At the LDA level, MoSnZr₂Te₈ (P2/m) (remark: not the ground state; doubtful: it includes the strain energy of another functional's geometry) shows an excess enthalpy over a mechanical mixture of P21/m ZrMoTe₄ and P21/m ZrSnTe₄ of 52.26 meV atom⁻¹.